When a single Ge adatom on the Mo(211) surface is calculated with transition-state theory on PBEsol with r²SCAN+rVV10's prefactor (remark: the same calculation in r2SCAN+rVV10 missed its lab check on barriers), the per-path rate constant for hopping in the lowest-barrier direction at 25 °C is 34000 s⁻¹, the per-path rate constant for hopping in the lowest-barrier direction at 100 °C is 1.3e+06 s⁻¹, the per-path rate constant for hopping in the lowest-barrier direction at 250 °C is 8.4e+07 s⁻¹ and the per-path rate constant for hopping in the lowest-barrier direction at 400 °C is 8.4e+08 s⁻¹.
We ran r²SCAN-D4//ωB97X-D3(BJ) on the gas-phase protolysis BHCl2 + H2 → BH2Cl + HCl and found that its ΔH<sub>rxn</sub> at 298 K is 86.2 kJ mol⁻¹.